{"compound": "pristine Mo(110)", "system": "reaction [C12H28NSi]* + MoO2Cl2 → Cl* + [C12H28NSi]MoO2Cl* at a full inhibitor layer of (dimethylamino)dimethyl(octyl)silane (bound by SiMe2(nOct)(NMe2) → SiC12H28N* + ½ H2; 2.6 per nm²), surface cell area 1.54 nm²", "method": "optB88-vdW//r2SCAN+rVV10", "remark": "not checked against measurements", "reaction energy (from the separated reactants to the adsorbed products) [eV]": -0.63}
{"compound": "germanium (100) surface, 2×1 dimer reconstruction, with one hydrogen atom on each dimer atom", "system": "reaction Ge-H* + B2H6 → Ge-B2H5* + H2, cell footprint 1.28 nm², gas pressure set to 10 Pa", "method": "transition-state theory on optB88-vdW//r2SCAN+rVV10", "remark": "r2SCAN+rVV10 missed its lab check on sticking probabilities; a higher saddle may lie on the way; other bonds change too; the saddle may be that of another motion", "Arrhenius activation energy of the reaction from the adsorbed state (250 °C) [eV]": 1.29, "log10 of the rate constant of the reaction from the adsorbed state in s⁻¹ (250 °C)": -0.7, "log10 of the reverse rate constant in s⁻¹ (250 °C)": -2.4, "log10 of the reaction probability per collision (250 °C)": -13.4}
{"compound": "bare TiN(100) surface", "system": "reaction [C2H6N]* + RuCpEt(CO)2 → [C2H6N]Ru(C5H5)Et(CO)* + CO (RuCpEt(CO)2 = dicarbonyl(cyclopentadienyl)(ethyl)ruthenium) at a full inhibitor layer of bis(dimethylamino)dimethylsilane (bound by SiMe2(NMe2)2 → SiC4H12N* + C2H6N*; 1.1 per nm²), less one molecule per cell,, cell footprint 1.78 nm², gas pressure set to 10 Pa", "method": "transition-state theory on rev-vdW-DF2//r2SCAN+rVV10", "remark": "not checked against measurements; an unconfirmed saddle; with estimated vibrations", "log10 of the rate constant of the reaction from the adsorbed state in s⁻¹ (250 °C)": -9.8}
{"compound": "Mo(PhEt)2-exposed amorphous Al2O3 (7.2 OH·nm⁻²) carrying O-Mo(PhEt)(PhEt·H)* from reaction with O-H*", "system": "reaction Mo(PhEt)(PhEt·H)* + H2 → MoH(PhEt)* + PhEt·H2, surface cell area 2.22 nm²", "method": "optB88-vdW//r2SCAN+rVV10", "remark": "not checked against measurements; a lower path may exist; a spin crossing wasn't calculated; a structure isn't fully relaxed; an unconfirmed saddle; its electronic state is in doubt; one patch of a glass that a learned potential made; the saddle may be that of another motion; the slab has a lower form", "activation barrier (from the adsorbed state) [eV]": 1.29, "transition-state energy (relative to the separated reactants) [eV]": 1.21}
{"compound": "amorphous Si3N4 with surface densities of 4.3 NH2 and 4.3 NH per nm²", "system": "tris(acetylacetonato)rhodium adsorbed, surface cell area 2.33 nm²", "method": "optB88-vdW//r2SCAN+rVV10", "remark": "not checked against measurements; one patch of a glass that a learned potential made; the slab has a lower form", "molecular adsorption energy (negative if bound) [eV]": -1.24}
{"compound": "pristine W(110)", "system": "reaction C5H14NSi* + H2 → SiMe3(NMe2) + H* at a full inhibitor layer of (dimethylamino)trimethylsilane (bound by SiMe3(NMe2) → SiC5H14N* + ½ H2; 2.0 per nm²), cell footprint 1.48 nm², gas pressure set to 10 Pa", "method": "transition-state theory on optB88-vdW//r2SCAN+rVV10", "remark": "r2SCAN+rVV10 missed its lab check on layers' densities and losses; the loss may only thin the layer; the saddle may be that of another motion", "log10 of the net rate per site in s⁻¹, ignoring competing reactions (150 °C)": -4.0, "log10 of the net rate per site in s⁻¹, ignoring competing reactions (250 °C)": -0.6, "log10 of the net rate per site in s⁻¹, ignoring competing reactions (350 °C)": 1.1, "log10 of the net rate per site in s⁻¹, ignoring competing reactions (450 °C)": 1.6}
{"compound": "hexagonal La2O3(0001) surface with a hydroxyl density of 10.0 OH/nm²", "system": "reaction O-H* + HfCl4 → O-HfCl3* + HCl at a full inhibitor layer of butanethiol (bound by BuSH + OH* → C4H9S* + H2O; 5.8 per nm²), less one molecule per cell,, surface cell area 1.20 nm²", "method": "HSE06-D3(BJ)//r2SCAN+rVV10", "remark": "not checked against measurements; from a constrained structure, not a true saddle; the slab has a lower form; the surface has many forms, and lower ones may exist; the true top may be higher", "transition-state energy (relative to the separated reactants) [eV]": -0.35, "activation barrier (from the adsorbed state) [eV]": 0.32, "shift of the transition-state energy by the inhibitor (inhibited less uninhibited surface, each at its best site) [eV]": 2.40}
{"compound": "(2×1)-reconstructed Si(100) with each dimer capped by one NH2 and one H (NH2 groups all on the same side of the row)", "system": "reaction N-H* + MoO2Cl2 → N-MoO2Cl* + HCl, cell footprint 1.18 nm², gas pressure set to 10 Pa", "method": "transition-state theory on rev-vdW-DF2//r2SCAN+rVV10", "remark": "this method missed its lab check on sticking probabilities; the adsorbed by-product has given its proton to another atom", "log10 of the net rate per site in s⁻¹, ignoring competing reactions (150 °C)": 3.1, "log10 of the net rate per site in s⁻¹, ignoring competing reactions (250 °C)": 2.8, "log10 of the net rate per site in s⁻¹, ignoring competing reactions (350 °C)": 2.5, "log10 of the net rate per site in s⁻¹, ignoring competing reactions (450 °C)": 2.0}
{"compound": "bare TaN(100) (cubic, distorted)", "system": "reaction Ru(chd)(CO)3 → RuC9H8O3* (in which its C bonds to the surface's N; Ru(chd)(CO)3 = tricarbonyl(1,3-cyclohexadiene)ruthenium), cell footprint 1.54 nm², gas pressure set to 10 Pa", "method": "transition-state theory on rev-vdW-DF2//r2SCAN+rVV10", "remark": "this method missed its lab check on sticking probabilities; a structure isn't fully relaxed; its electronic state is in doubt; the ideal slab's distortion is peculiar to this cell; the product can fall back, so it assumes a further step that takes 1 s; with estimated vibrations", "log10 of the net rate per site in s⁻¹, ignoring competing reactions (150 °C)": -3.4, "log10 of the net rate per site in s⁻¹, ignoring competing reactions (250 °C)": -2.4, "log10 of the net rate per site in s⁻¹, ignoring competing reactions (350 °C)": -1.7, "log10 of the net rate per site in s⁻¹, ignoring competing reactions (450 °C)": -1.2}
{"compound": "disordered RuO2/Ru(0001) with 3.8 OH nm⁻², a stand-in for ruthenium's native oxide", "system": "HfCl4 adsorbed on a full inhibitor layer of butanethiol (bound by BuSH + OH* → C4H9S* + H2O; 3.8 per nm²), less one molecule per cell,, surface cell area 1.57 nm²", "method": "transition-state theory on optB88-vdW//r2SCAN+rVV10", "remark": "not checked against measurements; its electronic state is in doubt; one patch of a glass that a learned potential made; the reference layer relaxed to a lower form; with estimated vibrations", "Arrhenius activation energy of molecular desorption (250 °C) [eV]": 1.49, "log10 of the rate constant of molecular desorption in s⁻¹ (150 °C)": 0.9, "log10 of the rate constant of molecular desorption in s⁻¹ (250 °C)": 4.4, "log10 of the rate constant of molecular desorption in s⁻¹ (350 °C)": 6.7}
{"compound": "amorphous HfO2 with 6.7 OH/nm² after Ru(chd)(CO)3 → Ru(chd)(CO)2* + CO", "system": "H2 adsorbed, surface cell area 1.19 nm²", "method": "transition-state theory on rev-vdW-DF2//r2SCAN+rVV10", "remark": "not checked against measurements; one patch of a glass that a learned potential made", "log10 of the rate constant of molecular desorption in s⁻¹ (350 °C)": 13.1, "log10 of the rate constant of molecular desorption in s⁻¹ (450 °C)": 13.0}
{"compound": "pristine Cu(111)", "system": "bis(2,4-dimethylpentadienyl)ruthenium adsorbed on a full inhibitor layer of butanethiol (bound by BuSH → C4H9S* + ½ H2; 6.1 per nm²), less one molecule per cell,, cell footprint 1.48 nm², gas pressure set to 10 Pa", "method": "transition-state theory on optB88-vdW//r2SCAN+rVV10", "remark": "not checked against measurements; with estimated vibrations", "log10 of the equilibrium fractional coverage by the intact molecule, ignoring reactions (250 °C)": -8.0}
{"compound": "amorphous SiO2 with 4.1 OH/nm²", "system": "dicarbonyl(cyclopentadienyl)cobalt adsorbed on a full inhibitor layer of bis(dimethylamino)dimethylsilane (bound by SiMe2(NMe2)2 + H* → SiC4H12N* + C2H7N; 2.1 per nm²), cell footprint 1.45 nm², gas pressure set to 10 Pa", "method": "transition-state theory on r2SCAN+rVV10", "remark": "not checked against measurements; one patch of a glass that a learned potential made; the slab has a lower form; with estimated vibrations", "log10 of the equilibrium fractional coverage by the intact molecule, ignoring reactions (250 °C)": -7.7}
{"compound": "pristine Ru(0001)", "system": "reaction HfCl4 → HfCl3* + Cl* at a full inhibitor layer of 1-octanethiol (bound by OctSH → C8H17S* + ½ H2; 5.7 per nm²), cell footprint 1.57 nm², gas pressure set to 10 Pa", "method": "transition-state theory on optB88-vdW//r2SCAN+rVV10", "remark": "not checked against measurements; from a constrained structure, not a true saddle; the top may be a constrained point on the way into the layer; with estimated vibrations", "log10 of the rate constant of the reaction from the adsorbed state in s⁻¹ (250 °C)": -19.4}
{"compound": "amorphous MoO3 with an OH density of 4.1 nm⁻², as a model of native Mo oxide", "system": "reaction O-H* + Ru(PhEt)(Et-chd) → O-Ru(PhEt)(Et-chd·H)* (Ru(PhEt)(Et-chd) = (1-ethyl-1,4-cyclohexadiene)(ethylbenzene)ruthenium), surface cell area 1.46 nm²", "method": "rev-vdW-DF2//r2SCAN+rVV10", "remark": "not checked against measurements; one patch of a glass that a learned potential made", "reaction energy (from the separated reactants to the adsorbed products, with the surface annealed) [eV]": -1.50}
{"compound": "amorphous TiO2 surface with 4.1 OH groups per nm² after bis(tert-butylimido)bis(dimethylamido)molybdenum reacts with O-H* to form O-Mo(NtBu)2(NMe2)* and release dimethylamine", "system": "H2 adsorbed, surface cell area 1.46 nm²", "method": "rev-vdW-DF2//r2SCAN+rVV10", "remark": "not checked against measurements; one patch of a glass that a learned potential made; the precursor's own reaction is doubtful", "molecular adsorption energy (negative if bound) [eV]": -0.11}
{"compound": "pristine Pt(111)", "system": "reaction [C4H9S]* + MoCl5 → Cl* + [C4H9S]MoCl4 at a full inhibitor layer of butanethiol (bound by BuSH → C4H9S* + ½ H2; 5.4 per nm²), cell footprint 1.67 nm², gas pressure set to 10 Pa", "method": "transition-state theory on r2SCAN+rVV10", "remark": "not checked against measurements; each molecule is taken to wait as the bound ion; the separated products may be too high; with estimated vibrations", "Arrhenius activation energy of desorption of the gaseous product (400 °C) [eV]": 1.55, "log10 of the prefactor of desorption of the gaseous product in s⁻¹ (400 °C)": 20.0, "log10 of the rate constant of desorption of the gaseous product in s⁻¹ (400 °C)": 8.4}
{"compound": "wurtzite CoO(0001) with 5.7 bridging OH per nm² (a model of cobalt's native oxide), carrying the product of MoO2Cl2 → MoO2Cl* + Cl*", "system": "reaction MoO2Cl* + H2 → MoHOCl(OH)*, cell footprint 1.40 nm², gas pressure set to 10 Pa", "method": "transition-state theory on r2SCAN+rVV10", "remark": "not checked against measurements; other bonds change too; the product can fall back, so it assumes a further step that takes 1 s; with estimated vibrations", "log10 of the net rate per site in s⁻¹, ignoring competing reactions (150 °C)": -14.4, "log10 of the net rate per site in s⁻¹, ignoring competing reactions (250 °C)": -13.5, "log10 of the net rate per site in s⁻¹, ignoring competing reactions (350 °C)": -13.2, "log10 of the net rate per site in s⁻¹, ignoring competing reactions (450 °C)": -12.9}
{"compound": "amorphous WO3 with 4.1 OH/nm² (native-oxide model for W) after O-H* + MoO2Br2 → O-MoO2Br* + HBr", "system": "H2 adsorbed, cell footprint 1.46 nm², gas pressure set to 10 Pa", "method": "transition-state theory on r2SCAN+rVV10", "remark": "not checked against measurements; one patch of a glass that a learned potential made", "log10 of the equilibrium fractional coverage by the intact molecule, ignoring reactions (250 °C)": -7.3}
{"compound": "bare C54-TiSi2(001) slab", "system": "H2O adsorbed on a full inhibitor layer of trimethoxy(propyl)silane (bound by Si(nPr)(OMe)3 → SiC5H13O2* + CH3O*; 1.3 per nm²), surface cell area 1.57 nm²", "method": "r2SCAN+rVV10", "remark": "this method missed its lab check on layers' densities and losses; the slab has a lower form", "molecular adsorption energy (negative if bound) [eV]": -0.91}
{"compound": "pristine Rh(111)", "system": "MoO2Cl2 adsorbed on a full inhibitor layer of butanethiol (bound by BuSH → C4H9S* + ½ H2; 7.0 per nm²), surface cell area 0.99 nm²", "method": "r2SCAN+rVV10", "remark": "not checked against measurements; r2SCAN+rVV10's magnetism here may be an artefact", "molecular adsorption energy (negative if bound) [eV]": -0.54}
{"compound": "amorphous InGaZnO4 with 6.9 OH/nm²", "system": "reaction Ru(dmbd)(CO)3 → RuC9H10O3* (in which its C bonds to the surface's O; Ru(dmbd)(CO)3 = tricarbonyl(2,3-dimethylbutadiene)ruthenium), cell footprint 1.16 nm², gas pressure set to 10 Pa", "method": "transition-state theory on rev-vdW-DF2//r2SCAN+rVV10", "remark": "this method missed its lab check on sticking probabilities; one patch of a glass that a learned potential made; the product can fall back, so it assumes a further step that takes 1 s; the slab has a lower form; with estimated vibrations", "log10 of the net rate per site in s⁻¹, ignoring competing reactions (150 °C)": -10.4, "log10 of the net rate per site in s⁻¹, ignoring competing reactions (250 °C)": -11.4, "log10 of the net rate per site in s⁻¹, ignoring competing reactions (350 °C)": -12.0, "log10 of the net rate per site in s⁻¹, ignoring competing reactions (450 °C)": -12.5}
{"compound": "hydroxylated monoclinic ZrO2(-111), with 4.5 bridging OH per nm², carrying the product of O-H* + Ru(EtCp)(dmpd) → O-Ru(EtCp)* + Hdmpd", "system": "H2 adsorbed, cell footprint 1.33 nm², gas pressure set to 10 Pa", "method": "transition-state theory on HSE06-D3(BJ)//r2SCAN+rVV10", "remark": "not checked against measurements; includes a rearrangement of the surface", "log10 of the equilibrium fractional coverage by the intact molecule, ignoring reactions (250 °C)": -8.8}